First-principles data

When a (001)-oriented surface of gold (d$_{slab}$ = 22.4 Å) is calculated with r2SCAN meta-GGA, the mean density of states in a window of roughly ±0.2 eV centred on E$_F$ is 0.255 states/eV per atom. We ran DFT (PBEsol) on a (110)-oriented surface of CuSn$_4$ in Ccce, No. 68 (d$_{slab}$ = 8.3 Å) and found that its mean density of states in a window of roughly ±0.2 eV centred on E$_F$ is 0.401 states/eV per atom. When rutile molybdenum dioxide in P4$_2$/mnm, No. 136 is calculated with DFT (PBEsol) (remark: doubtful), the mean density of states in a window of roughly ±0.2 eV centred on E$_F$ is 0.429 states/eV per atom and the spin polarisation near the Fermi level is 41.92 %. We ran DFT (PBEsol) on a (111)-oriented surface of RhAl$_3$ in Pm$\bar{3}$m, No. 221 (d$_{slab}$ = 17.7 Å) and found that its mean density of states in a window of roughly ±0.2 eV centred on E$_F$ is 0.279 states/eV per atom. We ran DFT (PBE) on PtSeTe in P-3m1 and found that its mean density of states in a window of roughly ±0.2 eV centred on E$_F$ is 0.405 states/eV per atom. We ran DFT (PBEsol) on a (001)-oriented surface of MnFeGaAs in P2$_1$, No. 4 (d$_{slab}$ = 4.7 Å) and found that its mean density of states in a window of roughly ±0.2 eV centred on E$_F$ is 0.567 states/eV per atom, its spin polarisation near the Fermi level is -33.09 % and its largest on-site spin moment is 2.810 Bohr magnetons. When a (100)-oriented surface of Nb$_3$V in Pmma, No. 51 (d$_{slab}$ = 4.8 Å) is calculated with DFT (PBE), the mean density of states in a window of roughly ±0.2 eV centred on E$_F$ is 0.925 states/eV per atom. When LuAl$_3$ in P6$_3$/mmc, No. 194 is calculated with r2SCAN+D4, the mean density of states in a window of roughly ±0.2 eV centred on E$_F$ is 0.389 states/eV per atom. When a (100)-oriented surface of ScBSe$_3$ in I$\bar{4}$m2, No. 119 (d$_{slab}$ = 5.4 Å) is calculated with DFT-LDA, the mean density of states in a window of roughly ±0.2 eV centred on E$_F$ is 0.512 states/eV per atom. When 3R-niobium disulfide is calculated with PBE+D3(BJ), the mean density of states in a window of roughly ±0.2 eV centred on E$_F$ is 0.861 states/eV per atom and the mean Fermi velocity ⟨v$_F$⟩ is 2.495 10⁵ m/s. We ran DFT-LDA on 1T-niobium diselenide and found that its mean density of states in a window of roughly ±0.2 eV centred on E$_F$ is 0.551 states/eV per atom and its mean Fermi velocity ⟨v$_F$⟩ is 5.120 10⁵ m/s. When a (001)-oriented surface of face-centered cubic cadmium (d$_{slab}$ = 9.0 Å) is calculated with DFT (PBE) (remark: doubtful), the mean density of states in a window of roughly ±0.2 eV centred on E$_F$ is 0.377 states/eV per atom. When the (11-20) surface of InBP2 in R3m (5.5 Å film) is calculated with RPBE, the mean density of states in a window of roughly ±0.2 eV centred on E$_F$ is 0.109 states/eV per atom. When a (0001)-oriented slab of aluminum (~12 Å thick, outermost Al replaced by Ge) is calculated with revPBE (remark: doubtful), the mean density of states in a window of roughly ±0.2 eV centred on E$_F$ is 0.402 states/eV per atom. When a (110)-oriented surface of TiWSi$_4$ in F222, No. 22 (d$_{slab}$ = 4.0 Å) is calculated with vdW-DF2, the mean density of states in a window of roughly ±0.2 eV centred on E$_F$ is 0.598 states/eV per atom. We ran DFT (PBE) on a (010)-oriented surface of MgYRu in Cmcm, No. 63 (d$_{slab}$ = 9.1 Å) and found that its mean density of states in a window of roughly ±0.2 eV centred on E$_F$ is 1.020 states/eV per atom. We ran DFT (PBE) on a (110)-oriented surface of tungsten digermanide in I4/mmm, No. 139 (d$_{slab}$ = 4.7 Å) and found that its mean density of states in a window of roughly ±0.2 eV centred on E$_F$ is 0.926 states/eV per atom. We ran DFT (PBEsol) on PtNiCu$_2$ in Cm, No. 8 and found that its mean density of states in a window of roughly ±0.2 eV centred on E$_F$ is 0.909 states/eV per atom, its mean Fermi velocity ⟨v$_F$⟩ is 2.692 10⁵ m/s and its largest on-site spin moment is 0.170 Bohr magnetons. When a (110)-oriented surface of LuReNiAl in F$\bar{4}$3m, No. 216 (d$_{slab}$ = 6.7 Å) is calculated with DFT (PBEsol), the mean density of states in a window of roughly ±0.2 eV centred on E$_F$ is 1.010 states/eV per atom. We ran PBEsol+U on the (010) surface of WTiIr2O8 in Immm (9.7 Å film) and found that its mean density of states in a window of roughly ±0.2 eV centred on E$_F$ is 0.680 states/eV per atom. We ran LDA (VWN) on a (110)-oriented surface of PtNiAl$_2$ in Pmmm, No. 47 (d$_{slab}$ = 4.2 Å) (remark: doubtful) and found that its mean density of states in a window of roughly ±0.2 eV centred on E$_F$ is 0.599 states/eV per atom. When a (110)-oriented surface of Heusler MnAu$_2$Al (d$_{slab}$ = 6.7 Å) is calculated with DFT (PBEsol), the mean density of states in a window of roughly ±0.2 eV centred on E$_F$ is 0.444 states/eV per atom, the spin polarisation near the Fermi level is -14.89 % and the largest on-site spin moment is 3.880 Bohr magnetons. When a (100) film of WP (about 8 Å thick, with Bi for the outermost P) is calculated with WC, the mean density of states in a window of roughly ±0.2 eV centred on E$_F$ is 0.518 states/eV per atom. We ran DFT (PBEsol) on a (001)-oriented surface of Zn$_2$Al$_3$ in Immm, No. 71 (d$_{slab}$ = 7.1 Å) and found that its mean density of states in a window of roughly ±0.2 eV centred on E$_F$ is 0.485 states/eV per atom. When the (110) surface of γ-TiAl in P4/mmm (10.0 Å film) is calculated with LDA (VWN), the mean density of states in a window of roughly ±0.2 eV centred on E$_F$ is 0.927 states/eV per atom. When L10 PdHg is calculated with r2SCAN meta-GGA, the mean density of states in a window of roughly ±0.2 eV centred on E$_F$ is 0.237 states/eV per atom and the mean Fermi velocity ⟨v$_F$⟩ is 10.42 10⁵ m/s. We ran r2SCAN meta-GGA on a (001)-oriented surface of ZrNi$_4$As$_2$ in P4$_2$/mnm, No. 136 (d$_{slab}$ = 5.6 Å) and found that its mean density of states in a window of roughly ±0.2 eV centred on E$_F$ is 0.821 states/eV per atom. When a (001) film of HfNi (about 8 Å thick, with Zr for the outermost Hf) is calculated with PBEsol+SOC, the mean density of states in a window of roughly ±0.2 eV centred on E$_F$ is 0.848 states/eV per atom. We ran WC on the (010) surface of HfTiN2 in Pmmn (8.8 Å film) and found that its mean density of states in a window of roughly ±0.2 eV centred on E$_F$ is 0.432 states/eV per atom. We ran DFT (PBEsol) on a (11$\bar{2}$0)-oriented slab of scandium diboride (~11 Å thick, outermost Sc replaced by Zr) and found that its mean density of states in a window of roughly ±0.2 eV centred on E$_F$ is 0.409 states/eV per atom. When a two-dimensional structure of TaMoAs$_2$I$_2$ in Cm, No. 8 (N = 2 layers) is calculated with PBE+D3(BJ), the mean density of states in a window of roughly ±0.2 eV centred on E$_F$ is 0.414 states/eV per atom. We ran DFT-LDA on TaSnS$_2$Se$_2$ in Pm, No. 6 and found that its mean density of states in a window of roughly ±0.2 eV centred on E$_F$ is 0.396 states/eV per atom.